CuInS$_2$ (010) in Pna2$_1$, film thickness 15.5 Å; r2SCAN+D3(BJ); ionisation energy 5.2 eV [experimental value: CuInS2 (I-42d): ionisation energy = 5.05 eV]
GaAlNAs (100) in Pmn2$_1$, film thickness 6.9 Å; HISS; ionisation energy 5.8 eV
HgSe in Pnma, ultrathin sheet, 1 layer thick; r2SCAN+rVV10; ionisation energy 5.3 eV [experimental value: HgSe (F-43m): ionisation energy = 5.8 eV (photoelectric threshold)]
ZnAlAsSe in R3m, (11-20) surface, 8.0 Å film; TASK; ionisation energy 6.0 eV
Sc$_2$In$_2$GaN$_5$ (010) in Immm, film thickness 4.6 Å; BEEF-vdW; ionisation energy 4.4 eV
CaBiO$_2$Cl (001) in P2$_1$/m, film thickness 14.9 Å; LDA; ionisation energy 5.2 eV
TlSe-type KInS$_2$ (101) in I4/mcm, film thickness 12.6 Å; LDA; ionisation energy 4.8 eV
Fr$_4$OCl$_2$, (100) surface slab, thickness: approx. 14 Å, indexing: ordered cell, substitution: Rb for outermost Fr; optPBE-vdW; ionisation energy 2.4 eV